Calculated properties

dehydrated a-SiO2 (strained, exposed Si sites, 1.4 free OH nm⁻²), C atom (in C3H5O2; bonded to 3 H and C) of reacted EtCOOH (split into C3H5O2 (on Si) and H (on O)), coverage = 0.69/nm2
functional: PBEsol ΔSCF on r²SCAN+rVV10 geometries
remark: its lab check passed, but had no case like this; one small patch, and a learned potential made the glass; the surface is metastable, as it has a lower form; other products may be lower
C 1s XPS binding energy referred to the vacuum level of the surface before adsorption and calibrated to a single measured peak: 291.15 eV

decomposition step of surface-bound cyclic CH(SiCl2)CHCHCHCH to cyclic CH(SiCl)CHCHCHCH plus adsorbed Cl on Ni/Si-terminated NiSi(111)
functional: optB88-vdW//rev-vdW-DF2
remark: the same calculation in rev-vdW-DF2 missed its lab check
transition-state energy relative to the adsorbed reactant: 0.05 eV